DFT results

crystal; system; functional; remark; ΔEB(In 3d) with respect to the pristine-film In average [eV]
amorphous-phase InGaZnO4; "In atom (with a share of the trapped electrons; neighbours O at 2.19 and 2.36 Å; nearest metal Zn at 3.13 Å; 3.46 Å from the defect) at interstitial H (charge -1; as a hydroxyl; nearest metals Zn at 2.4 Å, Ga at 2.7 Å, In at 2.8 Å, In at 2.9 Å and Zn at 3.3 Å)"; r2SCAN ΔSCF; "not checked against measurements; a learned potential made the glass; metals trap two of the electrons, and in HSE06 such forms are almost never as stable as charge +1; includes a lasting rearrangement of the glass; without the cell's charged background, about 0.2 eV higher per unit of positive charge"; -0.28